Computed values

formula; symmetry; functional; energy width ΔE of the hyperbolic window [eV]; ⟨ε2^inter⟩ (800–2500 nm)
hexagonal Y-Pd-Al compound Y2Pd3Al; P63/mmc; r2SCAN meta-GGA; 0.00; 32